We ran PBE on CaRh2O4 in Fd-3m (+3% shear strain between [001] and [110]) (remark: doubtful) and found that its hole effective mass m$_{h}$* harmonically averaged over directions is 2.249 m0.